Calculated properties

Formula; Case; Method; Remark; E_a(forward, 250 °C) in the Arrhenius rate law [eV]; log10 of the forward rate constant in s⁻¹ at 250 °C; log k_b (base 10, backward reaction, s⁻¹) at 250 °C
amorphous Al2O3 surface with an OH density of 7.2 nm⁻²; "reaction C6H6O3P* + H* → C6H6 + HO3P* at a full inhibitor layer of phenylphosphonic acid (bound by PhPO3H2 + OH* → PC6H6O3* + H2O; 3.6 per nm²), 1.11 nm² cell"; transition-state theory on optB88-vdW//r2SCAN+rVV10; "r2SCAN+rVV10 missed its lab check on layers' densities and losses; a higher saddle may lie on the way; one patch of a glass that a learned potential made; the slab has a lower form"; 2.64; -12.3; -16.0